Simulation summary

1T-tin(IV) selenide (space group No. 164), freestanding sheet, 4-layer
functional: PBE+D3(BJ)
mean electron effective mass: 0.32 electron masses

LuYO3 (space group Cm)
functional: DFT (PBEsol)
mean electron effective mass: 1.06 electron masses

CsTl3Pb4Br12 (space group No. 6)
functional: revPBE
mean electron effective mass: 0.49 electron masses

SnHgSe2 (space group Cm), sheet, 1 layer
functional: PBE+D3(BJ)
mean electron effective mass: 0.38 electron masses

antimony tritelluride (Sb2Te3) (space group No. 62), freestanding sheet, 2-layer
functional: PBEsol+D3
remark: doubtful
mean electron effective mass: 0.15 electron masses

ZnGa2S4 (space group R-3m), sheet, 1 layer
functional: DFT-LDA
mean electron effective mass: 0.18 electron masses

GeBiSbSe4 (space group R3m)
functional: DFT-LDA
remark: doubtful: the gap is so narrow that the bands may be inverted
mean electron effective mass: 0.14 electron masses

Pb2LaPO6 (space group No. 225)
functional: revPBE
mean electron effective mass: 0.33 electron masses